First-principles data

Compound & Case & Functional & Remark & Energy of the transition state less that on the clean surface, both relative to the gas [eV] \\
\hline
the reaction BH3* + Cl* → BH2* + HCl* on Mo(321) precovered with 7.2 Cl per nm² & 1.11 nm² cell & optB88-vdW//rev-vdW-DF2 & the same calculation in rev-vdW-DF2 missed its lab check on clean surfaces' barriers; the layer rearranges into a higher form than its reference, and a lower one may exist; it binds differently on the clean surface & 0.75 \\
reaction Rh(EtCp)(cod)* → Rh(cod)* + (EtCp)* on Rh(111) precovered with 5.7 CO per nm² & 1.57 nm² cell, cod: 1,5-cyclooctadiene & r²SCAN+rVV10//rev-vdW-DF2 & the same calculation in rev-vdW-DF2 missed its lab check on clean surfaces' barriers; the clean surface's value is doubtful; the saddle is mainly another motion than the bond's breaking; the slab's lower magnetic state isn't used & -1.54 \\
reaction Ru(cod)(CO)3* → Ru(cod)(CO)2* + CO* on Ru(0001) precovered with 7.5 CO per nm² & 1.59 nm² cell, cod: 1,5-cyclooctadiene & RPBE//rev-vdW-DF2 & the clean surface's value is doubtful; the top lies below the separated reactants or products & 2.15 \\
bond cleavage in CH₃CH(CH₃)OH* to yield CH₃CH(CH₂)OH* and H* on Ir(111) with an acetylacetonate adlayer of 3.1 ligands nm⁻² & 1.61 nm² cell, acac: acetylacetonate & rev-vdW-DF2 & this method missed its lab check on clean surfaces' barriers; the layer has a lower arrangement that the search missed; the layer rearranges into a higher form than its reference, and a lower one may exist; the search may have missed a lower arrangement of the layer; it binds differently on the clean surface; the clean surface's cell may differ in width & 1.05 \\